DFT results

* Nb2AlC MAX phase [P63/mmc], (10-10) surface, 10.8 Å film: r²SCAN (remark: doubtful: it includes the strain energy of another functional's geometry) surface energy 2.98 J/m²